Calculated properties

GW (G0W0 from r²SCAN) run on calcio-olivine (Ca2SiO4) finished: calculated band gap = 6.7 eV
HSE12 run on ScAlTa2O8 [Imm2] finished: calculated band gap = 4.9 eV
PBEsol+DMFT run on CrTaF6 [Fm-3m] finished: calculated band gap = 3.2 eV
HSE06 run on HgCdSSe [P63mc] finished: calculated band gap = 0.7 eV
PBEsol run on AlGaTe3 [Cc], +1% biaxial strain in the (100) plane finished: calculated band gap = 0.4 eV
r²SCAN run on Ba3NiO4 [R-3c], -1.2% uniaxial strain along [11-20] finished: calculated band gap = 1.1 eV
r²SCAN run on brownmillerite-type Sr2In2O5, +1.2% biaxial strain in the (100) plane finished: calculated band gap = 1.5 eV
HSE12s run on Rb4H4TeSSe2 [Cm] finished: calculated band gap = 3.6 eV
PBEsol run on Ga3AlAs3P [R3m] finished: calculated band gap = 0.8 eV
HSEsol run on LaAg2Al2 [I4/mmm], at 1.5 GPa finished: calculated band gap = 0.0 eV
r²SCAN run on Sc2ZrZn3 [P4/mmm] finished: calculated band gap = 0.0 eV
B3LYP run on ZrGe2C3 [Imm2] finished: calculated band gap = 2.1 eV